{"formula": "HfGeN2", "sg": "#12", "xc": "r2SCAN", "⟨dNN⟩ (Ge site, 6-fold coordination) [Å]": 2.462}
{"formula": "Ge2Sn4S3Se3", "sg": "P2/m", "xc": "PBEsol", "⟨dNN⟩ (Ge site, 6-fold coordination) [Å]": 2.772}
{"formula": "Mo3Ti3Ge5", "sg": "#8", "xc": "PBE", "⟨dNN⟩ (Ge site, 6-fold coordination) [Å]": 2.579}
{"formula": "HfGe2SiO8", "sg": "#10", "xc": "PBEsol", "⟨dNN⟩ (Ge site, 6-fold coordination) [Å]": 1.907}
{"formula": "Ge7SSe3Te3", "sg": "Cm", "xc": "r2SCAN", "⟨dNN⟩ (Ge site, 6-fold coordination) [Å]": 2.955}